First-principles data

formula & space group & functional & remark & formation energy per atom [eV per atom] \\
\hline
Ge6SiC & P3m1 & HSE06 & doubtful: it includes the strain energy of another functional's geometry & 0.36 \\
Zr4TiRuN6 & Amm2 & r2SCAN & - & -1.44 \\